Calculated properties

Crystal  Symmetry  System  Method  Remark  Energy of substitution [eV]
PdSe6Br2  P-1  Cl substituting for Br, 1 in 6  DFT-LDA  doubtful: it includes the strain energy of another functional's geometry  -0.02
ZnGeO3  Pnma  P substituting for Zn, 1 in 8  HSE06 hybrid DFT  doubtful: it includes the strain energy of another functional's geometry  3.69
Ta4AlGe  P4/mcc  titanium-on-tantalum substitution, 1 in 16  DFT-LDA  doubtful: it includes the strain energy of another functional's geometry  -0.43
ordered Ge0.7Si0.3  I-4m2  indium-on-germanium substitution (site 3 of 4), 1 in 21  HSE06 hybrid DFT  -  1.08
L12 titanium trialuminide  -  zirconium-on-titanium substitution, 1 in 8  MACE-MPA-0 (machine-learned potential)  -  -0.23
stannite Cu2CdGeTe4  -  gallium-on-cadmium substitution, 1 in 5  PET-OMat-S (machine-learned potential)  -  0.39
Au7Al5  C2/m  Ag substituting for Au (next to 4 Al and 9 Au), 1 in 21  DFT (PBEsol)  -  0.15
ordered K2Mg0.5Cd0.5Sn  P-6m2  rubidium-on-potassium substitution (next to 4 K, 3 Mg and 4 Sn), 1 in 16  AM05  doubtful: it includes the strain energy of another functional's geometry  0.06
ICl (iodine monochloride)  Cm  bromine-on-chlorine substitution (2-fold site), 1 in 16  SevenNet-l3i5+D3(BJ) (machine-learned potential)  doubtful: it relaxed to a cell whose proportions differ from the given one's by over 8%  0.05
MnZnGa2  P4/mmm  rhenium-on-manganese substitution, 1 in 8  BEEF-vdW  doubtful: it includes the strain energy of another functional's geometry  1.16
CoCuAl2  Fm-3m  lithium-on-copper substitution, 1 in 8  rev-vdW-DF2  doubtful: it includes the strain energy of another functional's geometry  0.01
Nb2MoCN2  P3m1  antimony-on-niobium substitution (next to 3 C and 3 N), 1 in 8  SevenNet-l3i5 (machine-learned potential)  -  3.54
Sb2SSeTe  -  lead-on-antimony substitution (site 4 of 6) in a sheet, 1 in 18  PET-OMAD-S (machine-learned potential)  -  -0.40
Cu3Au-type PtNi3  -  sodium-on-nickel substitution, 1 in 24  DFT (PBEsol)  -  1.69
PtNi3GeSi3  R3  As substituting for Ge, 1 in 4  r2SCAN+SOC  doubtful: it includes the strain energy of another functional's geometry  0.47
pseudowollastonite-type strontium metasilicate  -  calcium-on-strontium substitution (site 2 of 2), 1 in 6  vdW-DF-C09  doubtful: it includes the strain energy of another functional's geometry  0.18
cubic niobium-tin  -  lanthanum-on-niobium substitution, 1 in 24  r2SCAN+rVV10  -  1.94
W3MoSe8  P-6m2  S substituting for Se (site 4 of 4), 1 in 24  MACE-MPA-0+D3(BJ) (machine-learned potential)  -  -0.45
AuAl  P-6m2  germanium-on-aluminum substitution, 1 in 12  PET-OMat-S (machine-learned potential)  -  0.90
Cs2Cu2ZrTe4  C222  hafnium-on-zirconium substitution, 1 in 4  DFT (PBEsol)  -  0.22
TiHf2C2N  P3m1  phosphorus-on-carbon substitution (next to 3 Hf and 3 Ti), 1 in 8  DFT (PBEsol)  -  0.82
KYRuH6  F-43m  strontium-on-potassium substitution, 1 in 8  HSE06 hybrid DFT  doubtful: it includes the strain energy of another functional's geometry  -0.89
TaB2 (tantalum diboride)  P-3m1  nickel-on-tantalum substitution, 1 in 18  HSE06 hybrid DFT  doubtful: it includes the strain energy of another functional's geometry  1.00
ZnGa2S4  P-42m  P substituting for S, 1 in 16  HSE06 hybrid DFT  -  2.04